DFT results

TaN(10-10) [P-6m2] on top of palmierite-type Ba3P2O8(0001), lattice match 2 / r2SCAN+rVV10 with HSE06 band edges (remark: this method failed a lab check: a barrier's change between two metals on one substrate) / Schottky barrier Φn: 6.18 eV / Schottky barrier Φp: 0.877 eV
monolayer MoSSe (S side down) on Ni(100) / r2SCAN+rVV10 with HSE06 band edges (remark: this method failed a lab check: a barrier's change between two contacts, against spectra) / Schottky barrier Φn: 0.676 eV / Schottky barrier Φp: 1.27 eV
monolayer α-In2Se3 (octahedral In down) on VS2 / r2SCAN+rVV10 with HSE06 band edges (remark: this method failed a lab check: a barrier's change between two contacts, against spectra) / Schottky barrier Φn: 0.206 eV / Schottky barrier Φp: 1.33 eV
P63/mmc Be(0001) on I-42d CuBS2(101), fit 3 / r2SCAN+rVV10 with HSE06 band edges (remark: this method failed a lab check: a barrier's change between two metals on one substrate) / Schottky barrier Φn: 1.65 eV / Schottky barrier Φp: 1.09 eV